Computed values

crystal & space group & system & theory & remark & result \\
\hline
NbPt2Se2STe3 & Cm & - & r2SCAN+rVV10 & - & density of states within about 0.4 eV of the Fermi energy 0.525 states/eV per atom; mixing energy relative to NbPt2Se3Te3 and NbPt2S3Te3 in the Cm structure -20.24 meV/atom \\
MnFe2Ni3 & P4/mmm & - & HSE12s & - & density of states within about 0.4 eV of the Fermi energy 0.406 states/eV per atom; degree of spin polarisation around EF -57.53 %; largest local magnetic moment (spin contribution) 3.992 μ_B \\
Ba2SrMnS4O2 & I4/mmm & - & DFT-PBEsol & - & density of states within about 0.4 eV of the Fermi energy 0.631 states/eV per atom; degree of spin polarisation around EF 21.02 %; largest local magnetic moment (spin contribution) 1.088 μ_B \\
Ti2PtCuAl2 & P-6m2 & Hf replacing Ti (HfTi), 1 out of 16 & DFT (LDA) & doubtful: the cells may differ in a second way, such as a distortion that only some of them made, so their differences needn't come from the stated change & density of states within about 0.4 eV of the Fermi energy 0.723 states/eV per atom \\
Ta2RuCo3Ni2 & Cmmm & - & DFT-r2SCAN & - & density of states within about 0.4 eV of the Fermi energy 0.473 states/eV per atom; degree of spin polarisation around EF -54.82 %; arithmetic mean of the Voigt and Reuss shear moduli 124.5 GPa; Young's modulus (Voigt–Reuss–Hill average) 317.5 GPa; largest local magnetic moment (spin contribution) 1.148 μ_B; mixing energy relative to Ta2RuCo5 and Ta2RuNi5 in the Cmmm structure -46.93 meV/atom \\
Zr6CuBi2 & P31m & Sb replacing Bi (SbBi), 1 out of 6 & DFT-PBEsol & - & density of states within about 0.4 eV of the Fermi energy 0.841 states/eV per atom \\
TiNbV4 & F-43m & - & DFT-r2SCAN & - & density of states within about 0.4 eV of the Fermi energy 1.662 states/eV per atom \\
CaIr2Sn2 & P4/nmm & neutral Ir on the Sn site (IrSn) (4-fold site), periodic cell with 30 atoms & optB86b-vdW & - & density of states within about 0.4 eV of the Fermi energy 0.528 states/eV per atom \\
YCuIn5 & P4/mmm & neutral Y self-interstitial (Y_i), periodic cell with 28 atoms & DFT-HSE06 & - & density of states within about 0.4 eV of the Fermi energy 0.326 states/eV per atom \\
ScVAu4 & P4/mmm & Ni substituting for Au (next to 5 Au, 4 Sc and 1 V), 1 in 16 & DFT-r2SCAN & - & density of states within about 0.4 eV of the Fermi energy 0.455 states/eV per atom; degree of spin polarisation around EF 27.26 %; total spin moment per cell 7.382 μ_B; largest local magnetic moment (spin contribution) 2.205 μ_B \\
Mn4Pd5Ag & P4/mmm & Fe replacing Mn (FeMn) (next to 1 Ag, 5 Mn and 8 Pd), 12.5% Fe substitution & DFT-r2SCAN & not the ground state & density of states within about 0.4 eV of the Fermi energy 0.399 states/eV per atom; degree of spin polarisation around EF -35.73 %; total spin moment per cell 36.06 μ_B; largest local magnetic moment (spin contribution) 4.266 μ_B \\
W3P & C2 & As replacing P (AsP), 1 out of 8 & DFT-HSE06 & - & density of states within about 0.4 eV of the Fermi energy 0.484 states/eV per atom \\
CuGe2As3 & Cm & - & DFT-PBEsol & - & density of states within about 0.4 eV of the Fermi energy 0.141 states/eV per atom \\
MnPdTe & R3m & Fe replacing Mn (FeMn), 1 out of 8 & DFT-PBEsol & - & density of states within about 0.4 eV of the Fermi energy 0.370 states/eV per atom; degree of spin polarisation around EF 36.35 %; total spin moment per cell 1.124 μ_B; largest local magnetic moment (spin contribution) 4.185 μ_B \\
MgPtPdAg & Pmmm & neutral Ag vacancy, 32-atom cell & HISS & - & density of states within about 0.4 eV of the Fermi energy 0.266 states/eV per atom \\
Sc4As3Te & P63/mmc & - & DFT-r2SCAN & - & density of states within about 0.4 eV of the Fermi energy 0.318 states/eV per atom \\
Nb6PtAl & Pm-3 & neutral Nb vacancy, 32-atom cell & DFT-PBEsol & - & density of states within about 0.4 eV of the Fermi energy 1.042 states/eV per atom \\
SnGeIn4Se8 & R3m & neutral In-on-Se antisite (next to 1 Ge and 3 In), 28-atom cell & DFT-HSE06 & - & density of states within about 0.4 eV of the Fermi energy 0.162 states/eV per atom \\
Cu3NiTe3Se & R3m & - & DFT (LDA) & - & density of states within about 0.4 eV of the Fermi energy 0.732 states/eV per atom \\
MgScAu2Si2 & P-6m2 & - & SCAN & - & density of states within about 0.4 eV of the Fermi energy 0.304 states/eV per atom \\
TaAl2 & Pnma & - & optB86b-vdW & - & density of states within about 0.4 eV of the Fermi energy 0.401 states/eV per atom \\
tetragonal Pt3Al & P4/mbm & - & DFT (LDA) & - & density of states within about 0.4 eV of the Fermi energy 0.546 states/eV per atom \\
Ca3Pd2In3Ge & P31m & neutral Ca self-interstitial (Ca_i), periodic cell with 27 atoms & DFT-HSE06 & - & density of states within about 0.4 eV of the Fermi energy 0.343 states/eV per atom \\
NbRh & P2/m & Cu replacing Rh (CuRh) (site 2 of 2), 1 out of 12 & DFT-PBEsol & - & density of states within about 0.4 eV of the Fermi energy 0.918 states/eV per atom \\
Cu3Au-type PdCu3 & - & Ir replacing Cu (IrCu), 1 out of 24 & DFT-PBEsol & - & density of states within about 0.4 eV of the Fermi energy 0.447 states/eV per atom \\
CrRh2Sn & I4/mmm & - & DFT-PBEsol & - & density of states within about 0.4 eV of the Fermi energy 0.567 states/eV per atom; largest local magnetic moment (spin contribution) 2.701 μ_B \\
Ca2Ag5Zn5 & Pmmm & neutral Ca vacancy defect (VCa) (next to 6 Ag and 12 Zn), periodic cell with 24 atoms & DFT (LDA) & - & density of states within about 0.4 eV of the Fermi energy 0.421 states/eV per atom \\
Ru2GeSn & P4/mmm & - & GAM & - & density of states within about 0.4 eV of the Fermi energy 0.325 states/eV per atom \\
SrPdP & Amm2 & - & DFT-r2SCAN & - & density of states within about 0.4 eV of the Fermi energy 0.471 states/eV per atom; arithmetic mean of the Voigt and Reuss shear moduli 37.21 GPa; Young's modulus (Voigt–Reuss–Hill average) 96.74 GPa; Hill-averaged Poisson ratio 0.300; isotropic aggregate VP 4.800 km/s; polycrystalline transverse sound velocity 2.566 km/s \\
Ti6Ge2Si & P31m & - & DFT-r2SCAN & - & density of states within about 0.4 eV of the Fermi energy 0.630 states/eV per atom \\
Pd6InSn7 & Cm & - & DFT-PBEsol & - & density of states within about 0.4 eV of the Fermi energy 0.365 states/eV per atom; mixing energy relative to Pd3In4 and Pd3Sn4 in the C2/m structure -9.848 meV/atom \\
BaAg8Te6 & R-3 & - & DFT-PBEsol & - & density of states within about 0.4 eV of the Fermi energy 0.507 states/eV per atom \\